First-principles data

aluminium nitride (AlN), ruthenium atom occupying an aluminum lattice site (RuAl), charge -2, spin 3/2, about C3v symmetry, nucleus: Ru with 4 N at 2.16 to 2.21 Å, part of the defect and with the most spin
functional: DD-PBE0 on HSE06 geometries
remark: transition-metal guests' couplings missed their lab check; the orbital term is left out, and may be large
one third of the trace of the ¹⁰¹Ru hyperfine tensor: 51.8 MHz
axial HFC constant b for Ru-101 (A_parallel = a + 2b): -2.84 MHz